Computed values

crystal & space group & case & theory & bulk modulus B0 [GPa] & expt. \\
\hline
Ba2Ca2Au4As3P & Cm, monoclinic & - & DFT (PBEsol) & 66 & - \\
Pb4Se2STe & Cmmm, orthorhombic & - & MACE-MPA-0 (machine-learned potential) & 43 & - \\
zinc-blende CdTe & - & at 1 gigapascals & DFT (r2SCAN) & 45 & CdTe (cubic ZnS type, F-43m) at ambient pressure: bulk modulus = 42 GPa (mean cation polyhedral modulus, equals crystal's by symmetry) \\
Ti3Ru & Fm-3m, cubic & - & DFT (PBEsol) & 143 & - \\